Within vdW-DF-cx, the neutral fluorine vacancy in K₂VFCl₄ [P4/mmm] (32-atom cell, from the pure elements) (remark: doubtful: it includes the strain energy of another functional's geometry) is found to have a ΔEf of 5.42 eV. The neutral iodine vacancy (site 4 of 4) in TeI₄ [P1̄] (30-atom cell, I-rich) was studied in rVV10, where its ΔEf equals 1.62 eV. Within GAM, the neutral magnesium vacancy (site 1 of 3) in Mg₃CdZn₃O₇ [R3m] (42-atom cell, from the pure elements) (remark: doubtful: it includes the strain energy of another functional's geometry) is found to have a ΔEf of 7.42 eV. The neutral tin vacancy (site 4 of 5) in Mg₃Sn₅O₈ [Pm] (32-atom cell, from the pure elements) was studied in HSE06+D3(BJ) (remark: doubtful: it includes the strain energy of another functional's geometry), where its ΔEf equals 2.58 eV. The neutral tin vacancy (site 2 of 2) in Mg₄GaSn₃ [P4/mmm] (32-atom cell, from the pure elements) was studied in GGA-PBEsol (remark: doubtful), where its ΔEf equals 0.59 eV. Within GGA-PBEsol, a neutral Sn vacancy in TiNb2Sn [P42/mmc] (32-atom cell, from the pure elements) is found to have a ΔEf of 4.43 eV. A neutral Te vacancy (next to 3 Zn) in a sheet of SnZnTe2 (36-atom cell, from the pure elements) was studied in r²SCAN, where its ΔEf equals 2.82 eV. Within r²SCAN, neutral boron at an interstitial site in Zr₃RhCu₂Al₃ [P31m] (27-atom cell, from the pure elements) is found to have a ΔEf of 0.65 eV.